PBEsol gives Hg$_4$Cd$_3$ZnTe$_8$ (space group Cm, no. 8) an enthalpy of mixing ΔH$_{mix}$ from the P3m1 end members CdHgTe$_2$ and ZnHgTe$_2$ of 0.995 meV atom⁻¹. HSE06 gives Hg$_4$CdZn$_3$Te$_8$ (space group Cm, no. 8) (remark: doubtful: it includes the strain energy of another functional's geometry) an enthalpy of mixing ΔH$_{mix}$ from the P3m1 end members CdHgTe$_2$ and ZnHgTe$_2$ of 1.389 meV atom⁻¹.